[r2SCAN] non-crystalline Ga₀.₆Sn₀.₁₆In₀.₁₃Zn₀.₁₁O₁.₅₂ (remark: a learned potential made the glass): static relative permittivity εr = 12.823
[r2SCAN] non-crystalline Si₀.₇₂Zn₀.₂₈O₁.₇₂ (remark: a learned potential made the glass): static relative permittivity εr = 5.340